Y2ZrO3 (P-3m1)
functional: mBEEF
density of states within about 0.2 eV of the Fermi energy: 0.368 states/eV per atom

orthorhombic Ti₃Sn (Cmcm), -4.5% isotropic strain within the (001) plane
functional: r2SCAN+D3(BJ)
density of states within about 0.2 eV of the Fermi energy: 0.802 states/eV per atom
strain energy per atom: 66.31 meV per atom
average in-plane normal stress (+ tensile, − compressive): -14.81 GPa

trigonal ZnSiSe (P3m1), in the ZnGeSe lattice
functional: HSE06
density of states within about 0.2 eV of the Fermi energy: 0.310 states/eV per atom
⟨vF⟩: 7.957 10⁵ m/s

rhombohedral AlB₄NAs₄ (R3m), under an applied pressure of 5 GPa
functional: rSCAN
remark: doubtful
density of states within about 0.2 eV of the Fermi energy: 0.093 states/eV per atom

tetragonal Ru₂N (I4₁/amd)
functional: HISS
density of states within about 0.2 eV of the Fermi energy: 0.669 states/eV per atom

hexagonal Mg₃RuPd₂Ge₃ (P6̄2m)
functional: TM
density of states within about 0.2 eV of the Fermi energy: 0.472 states/eV per atom

Ag5Pd3Al (Imm2), +1.2% biaxial strain in the (010) plane
functional: PBEsol
density of states within about 0.2 eV of the Fermi energy: 0.309 states/eV per atom
strain energy per atom: 2.615 meV per atom
average in-plane normal stress (+ tensile, − compressive): 2.363 GPa

orthorhombic Hf₄IrZn₃ (Pmmm)
functional: HSE06
density of states within about 0.2 eV of the Fermi energy: 0.423 states/eV per atom
isotropic shear modulus μ (Hill approximation): 54.79 GPa
Hill-averaged Young's modulus: 144.9 GPa
Hill-averaged Poisson ratio: 0.322
longitudinal wave velocity of the polycrystalline aggregate: 4.037 km/s
aggregate shear-wave velocity VS: 2.067 km/s

rutile NbO₂
functional: PBEsol
density of states within about 0.2 eV of the Fermi energy: 0.499 states/eV per atom
total-energy difference E − E_I41/a: 30.79 meV per atom

hexagonal SiGe₂ (P6₂22)
functional: PBEsol
density of states within about 0.2 eV of the Fermi energy: 0.408 states/eV per atom

tetragonal PuSe₂ (P4/nmm), biaxially strained by +1.5% in the (001) plane, cell otherwise fixed
functional: optB86b-vdW
density of states within about 0.2 eV of the Fermi energy: 2.009 states/eV per atom
spin polarisation in the vicinity of the Fermi level: 92.20 %
largest on-site spin moment: 5.021 μB

tetragonal Sc₂PtAl₄Si₂ (I4/mmm)
functional: OFR2
density of states within about 0.2 eV of the Fermi energy: 0.404 states/eV per atom